First-principles data

PBEsol predicts that BaSi2 in P6/mmm has a frequency of the lowest Γ-point optical mode (negative values denote imaginary frequencies) of -73.68 1/cm.
PET-OMat-S (machine-learned potential) gives BeZnSe2 in P3m1 (+4.5% shear strain between [1-100] and [0001]) a frequency of the lowest Γ-point optical mode (negative values denote imaginary frequencies) of 72.40 1/cm.
PBE gives ordered ZnS0.5Se0.5 in P63mc, No. 186 (+3% biaxial strain in the (0001) plane, other dimensions held) a frequency of the lowest Γ-point optical mode (negative values denote imaginary frequencies) of 44.72 1/cm.
PBE predicts that ordered Sn0.5Si0.5C in P63mc, No. 186 (-1% uniaxial strain along [0001]) has a frequency of the lowest Γ-point optical mode (negative values denote imaginary frequencies) of 83.55 1/cm and a mean clamped-ion dielectric constant of 8.382.
r²SCAN predicts that actinium dihydride in Fm-3m, No. 225 has a frequency of the lowest Γ-point optical mode (negative values denote imaginary frequencies) of 784.5 1/cm.
PBE gives lithium selenogallate in R3m, No. 160 (+1.2% shear strain between [1-100] and [0001]) a frequency of the lowest Γ-point optical mode (negative values denote imaginary frequencies) of 52.76 1/cm.
PET-OMat-S (machine-learned potential) predicts that Ge2CoZnS4 in P4/mmm, No. 123 has a frequency of the lowest Γ-point optical mode (negative values denote imaginary frequencies) of -199.8 1/cm.
GFN1-xTB (tight binding) predicts that BiGa2AlP4 in Pm has a frequency of the lowest Γ-point optical mode (negative values denote imaginary frequencies) of 54.26 1/cm.
PBEsol predicts that HgZnS2 in P3m1 (+3% uniaxial strain along [11-20]) has a frequency of the lowest Γ-point optical mode (negative values denote imaginary frequencies) of 37.14 1/cm.
SevenNet-0 (machine-learned potential) predicts that delafossite AgCoO2 in R-3m has a frequency of the lowest Γ-point optical mode (negative values denote imaginary frequencies) of -39.36 1/cm.
PBEsol gives cubic RbCdF3 in Pm-3m (+0.75% shear strain between [001] and [110]) a frequency of the lowest Γ-point optical mode (negative values denote imaginary frequencies) of 53.20 1/cm, a mean clamped-ion dielectric constant of 2.455 and a directionally averaged long-wavelength refractive index of 1.567.
PET-OMat-S (machine-learned potential) predicts that RuCoIr2Si8 in P2/m, No. 10 has a frequency of the lowest Γ-point optical mode (negative values denote imaginary frequencies) of 55.88 1/cm.